Calculated properties

Calculations on Fe3Co2Sn in P-3m1, no. 164 with r²SCAN yield a largest local moment of 3.02 Bohr magnetons, a saturation magnetization of 1.72 T, an abs(P(EF)) of 19 % and an energy of the lowest non-ferromagnetic order relative to the ferromagnetic state of 60 meV per magnetic atom.
Calculations on K2NiO2 in Pa-3, no. 205 with r²SCAN+U (remark: the magnetic order is undecided) yield a largest local moment of 1.32 Bohr magnetons, a saturation magnetization of 0.20 T and an energy of the lowest non-ferromagnetic order relative to the ferromagnetic state of 1 meV per magnetic atom.
Calculations on NbMnB4 in Immm, no. 71 with r²SCAN (remark: the magnetic order is undecided) yield a largest local moment of 3.40 Bohr magnetons, a saturation magnetization of 0.74 T, an abs(P(EF)) of 9 % and an energy of the lowest non-ferromagnetic order relative to the ferromagnetic state of 3 meV per magnetic atom.
Calculations on Er5Ga3 in P63/mcm with r²SCAN+rVV10 (remark: 4f moments left out) yield a largest local moment of 0.06 Bohr magnetons, a saturation magnetization of 0.05 T and an abs(P(EF)) of 0.00 %.
With r²SCAN+U, we obtain for TiNbO4 in I41md, no. 109 a largest local moment of 0.65 Bohr magnetons, a saturation magnetization of 0.00 T and an energy of the lowest non-ferromagnetic order relative to the ferromagnetic state of -5 meV per magnetic atom.
With r²SCAN, we obtain for ZrCd in P4/mmm, no. 123 (remark: the magnetic order is undecided) a largest local moment of 0.49 Bohr magnetons, a saturation magnetization of 0.00 T, an abs(P(EF)) of 0.00 % and an energy of the lowest non-ferromagnetic order relative to the ferromagnetic state of -3.5 meV per magnetic atom.
With r²SCAN+U, we obtain for BaLa2MnO5 in I4/mcm, no. 140 a largest local moment of 3.88 Bohr magnetons, a saturation magnetization of 0.00 T and an energy of the lowest non-ferromagnetic order relative to the ferromagnetic state of -12 meV per magnetic atom.
Calculations on Cu6Cr3RhMo4O24 in R-3, no. 148 with r²SCAN yield a largest local moment of 2.20 Bohr magnetons, a saturation magnetization of 0.09 T and an energy of the lowest non-ferromagnetic order relative to the ferromagnetic state of 25 meV per magnetic atom.
In experiments on Co2NbSn (Fm-3m), the saturation moment per atom is 0.13 μB (L2_1). Calculations on Heusler Co2NbSn with r²SCAN yield a largest local moment of 1.45 Bohr magnetons, a saturation magnetization of 0.60 T, an abs(P(EF)) of 93 % and an energy of the lowest non-ferromagnetic order relative to the ferromagnetic state of 84.8 meV per magnetic atom.
Calculations on TaFe2Ru9Ga2Al4 in P-1, no. 2 with r²SCAN yield a largest local moment of 3.03 Bohr magnetons, a saturation magnetization of 0.00 T, an abs(P(EF)) of 0.00 % and an energy of the lowest non-ferromagnetic order relative to the ferromagnetic state of -22 meV per magnetic atom.
Calculations on Ti2MnFe in Fm-3m with r²SCAN (remark: the magnetic order is undecided) yield a largest local moment of 2.65 Bohr magnetons, a saturation magnetization of 0.40 T and an abs(P(EF)) of 46 %.
With r²SCAN+rVV10, we obtain for YRu3Si2 in Cccm (remark: the magnetic order is undecided) a largest local moment of 0.39 Bohr magnetons, a saturation magnetization of 0.10 T, an abs(P(EF)) of 26 % and an energy of the lowest non-ferromagnetic order relative to the ferromagnetic state of 2 meV per magnetic atom.